DFT results

| Compound | Symmetry | Case | Functional | Remark | Result | experiment |
|---|---|---|---|---|---|---|
| trigonal WMoAl$_{10}$ | No. 149 | -1.5% [11$\bar{2}$0] uniaxial strain, lateral dimensions fixed | PET-OMAD-S (machine-learned potential) | - | strain energy per atom 2.686 meV/atom; tension-positive uniaxial stress -3.923 GPa | - |
| NaLi2CuTiSe4 | P-42m | -3% biaxial strain in the (001) plane | PET-MAD-S 1.6 (machine-learned potential) | - | strain energy per atom 7.601 meV/atom; average in-plane normal stress (+ tensile, − compressive) -1.696 GPa | - |
| CrNbO4 | Cmmm | - | RPBE | - | electronic density of states near the Fermi level (within about 0.2 eV) 0.141 states/eV per atom; spin polarization around the Fermi energy 98.70 %; highest spin magnetic moment among all atomic sites 2.739 μB | - |
| ZnHgI4 | P-4m2 | +2.4% biaxial strain in the (001) plane | DFT (LDA) | - | calculated E$_{gap}$ 1.24 eV | - |
| cubic KCdF3 | Pm-3m | - | DFT-PBE | - | conduction-band effective mass 0.45 mₑ | - |
| RuNiAl2 | P4/mmm | -1% biaxial strain in the (110) plane | LDA (VWN) | - | electronic density of states near the Fermi level (within about 0.2 eV) 0.343 states/eV per atom; Fermi velocity averaged over the Fermi surface 5.428 10⁵ m/s | - |
| tetragonal RhPtCu$_2$ | No. 123 | - | MS2 | doubtful: it includes the strain energy of another functional's geometry | E$_{form}$ 0.03 eV/atom | - |
| 2H-SiC | P63mc | -0.75% uniaxial strain along [11-20] | rev-vdW-DF2 | - | directional harmonic mean hole mass ⟨1/m$_h$*⟩⁻¹ 0.702 mₑ; strain energy per atom 0.887 meV/atom; tension-positive uniaxial stress -3.637 GPa | unstrained SiC (4H, P63mc): hole mass = 1 m_e (density-of-states) |
| trigonal InGa$_3$Se$_4$ | No. 156 | - | DFT (LDA) | - | mean atomic volume 24.5 Å³ per atom | - |
| Ir4PtNi2Al | R-3m | - | optB88-vdW | - | calculated E$_{gap}$ 0.00 eV | - |
| monoclinic Li$_4$InVO$_6$ | No. 8 | under biaxial strain of +0.5% in the (001) plane | GW (G0W0@PBE) | - | calculated E$_g$ (direct) 5.172 eV | - |
| rhombohedral CoNi$_2$Cu$_2$ | No. 160 | under an applied pressure of 15 GPa | DFT (LDA) | - | net magnetization 0.40 μ_B/atom | - |
| rhombohedral MoAsI | No. 160 | ε_[1$\bar{1}$00] = +1%, uniaxial | DFT (LDA) | - | electronic density of states near the Fermi level (within about 0.2 eV) 0.248 states/eV per atom; Fermi velocity averaged over the Fermi surface 3.510 10⁵ m/s; strain energy per atom 1.001 meV/atom; tension-positive uniaxial stress 1.351 GPa | - |
| HfZrO4 | Pc | -1.6% biaxial strain in the (001) plane | DFT (r2SCAN) | - | mean atomic volume 11.0 Å³ per atom | - |
| orthorhombic Cs$_2$Pb$_2$F$_3$Br$_3$ | No. 25 | - | SevenNet-l3i5 (machine-learned potential) | - | frequency of the lowest Γ-point optical mode (negative values denote imaginary frequencies) -138.6 cm⁻¹ | - |
| monoclinic Hf$_4$PtZn | No. 12 | - | SevenNet-l3i5 (machine-learned potential) | - | mean atomic volume 19.8 Å³ per atom | - |